BaPt4Cd (F-43m) (ε_biax = +2% in the (001) plane, all other strains zero) was studied in HSE06, where its lowest q = 0 optical phonon frequency ν_opt (minus sign if imaginary) equals 52.03 cm^-1. LuTiNO2 (I212121) (on the lattice of LaTiNO2) was studied in PBEsol, where its calculated direct gap E_g,dir equals 1.628 eV. Within PBEsol, AuCd-type MoIr (ε_biax = +2% in the (001) plane, all other strains zero) is found to have a density of states N(E) averaged over approximately E_F ± 0.2 eV of 0.692 states/eV per atom, an average electron speed at the Fermi level of 5.576 10⁵ m/s, an E(ε) − E(0) of 28.80 meV/atom and an average in-plane normal stress (+ tensile, − compressive) of 14.93 GPa. Fe3Mo3Pt2 (R32) was studied in r2SCAN (remark: doubtful: it relaxed to a cell whose proportions differ from the given one's by over 8%; without LO-TO splitting), where its maximum zone-center phonon frequency (no LO-TO splitting) equals 278 cm^-1. Within r2SCAN, Ir2SbAsSe2 (P2_1) is found to have a distance from antimony to the closest atom in its first coordination shell of 2.572 Å and a maximum first-shell Sb–neighbour separation r_max of 2.583 Å. Within PBEsol, Sc6Sn2O (P-3m1) is found to have a formation energy from the elements of -1.15 eV atom⁻¹. Within PET-OMAD-S (machine-learned potential), NaLuO2 (P6_3/mmc) (uniaxially strained by -1% along [1-100]) is found to have an E(ε) − E(0) of 1.094 meV/atom and a uniaxial tensile stress (negative in compression) of -2.802 GPa. Within MS-B86bl, zinc-blende beryllium oxide ((110) plane strained biaxially by -1%) is found to have an E(ε) − E(0) of 2.469 meV/atom and an average in-plane normal stress (+ tensile, − compressive) of -5.239 GPa. Within PBEsol, Y2ZrAg3 (P-3m1) is found to have a K_0 of 87 GPa. Within HSE12, V6CN2 (P312) is found to have a lowest q = 0 optical phonon frequency ν_opt (minus sign if imaginary) of 218.0 cm^-1. Within AM05, Mg2ZnO3 (P4/nmm) (-1.5% uniaxial strain along [100]) is found to have a calculated direct gap E_g,dir of 3.182 eV. Within HSE06, AgCdBi (C2/m) is found to have a cell volume per atom of 25.6 A^3/atom.